Simulation summary

According to HSE06 ΔSCF on r2SCAN+rVV10 geometries, an N atom (bonded to 2 C and Zr, and to Zr of the surface; one of 2 alike) of intact adsorbed Zr(NMe2)4 on clean (-111)-oriented monoclinic ZrO2 surface (adsorbate coverage of 0.75 per nm²) (remark: not checked against measurements; at best metastable, as a reacted form is lower) has a N 1s binding energy shift with respect to N bound to 2 C and one Zr in gas-phase TDMAZr of -0.17 eV.